crystal	space group	theory	result
orthorhombic Mg2CuZn2	Cmc21, orthorhombic	r²SCAN	reflectance at 450 nm 75 %; reflectance at 550 nm 77 %; reflectance at 633 nm 78 %; reflectance at 650 nm 79 %
orthorhombic Ti6Mn5Si	Pmmn, orthorhombic	r²SCAN	elastic constant C44 79.4 GPa; elastic constant C55 79.3 GPa; elastic constant C66 65.3 GPa